Task: estimate the HISS result for complex of one indium vacancy and 3 hydrogen atoms near the a-HfO2/a-In2O3 interface (within non-crystalline In2O3, 3.0 Å from interface no. 1) (remark: one site in one model; a metastable level in HSE06; includes a wider rearrangement of the stack; the same calculation in HSE06 missed its lab check).
Answer: defect level (+4/+3) above EV of a-In2O3 1.15 eV